Calculated properties

C15 ScAl2 was studied in r²SCAN, where its average energy of a set of vacancies equals 1.81 eV.
rhombohedral Ti13Sn8N7 in R-3m, no. 166 was studied in r²SCAN, where its compression modulus equals 121 GPa.